Calculated properties

ordered SbGaS₀.₅Se₂.₅ (P3̄m1)
functional: HSE12
density of electronic states g(E) within roughly 0.2 eV on either side of the Fermi level: 0.075 states/eV per atom

AuAg (P4/nmm)
functional: WC
density of electronic states g(E) within roughly 0.2 eV on either side of the Fermi level: 0.280 states/eV per atom